| Crystal | Case | Theory | Remark | NQCC C_Q for ¹⁷O [MHz] |
|---|---|---|---|---|
| amorphous InGaZnO4 (a-InGaZnO4) | O atom (bonded to 3 In and 1 Zn at 2.02 to 2.34 Å), defect-free, melt-quenched sample 8 | r2SCAN with semicore states | such values missed their lab check; a learned potential made the glass | -1.89 |